DFT results

Task: estimate the PBEsol+DMFT result for Ta2TiSi3C6 (P3m1, trigonal).
Answer: max. long-lived d moment (PM state) 0.075 Bohr magnetons and maximum equal-time d-shell moment 1.465 Bohr magnetons